Computed values

## surface reaction hfac(ads) + H2O(ads) → Hhfac(ads) + OH(ads) on Rh(100), Hhfac: hexafluoroacetylacetone (enol), hfac: hexafluoroacetylacetonate
RPBE//rev-vdW-DF2 results
remark: not checked against measurements
reaction energy with each species adsorbed separately: -0.10 eV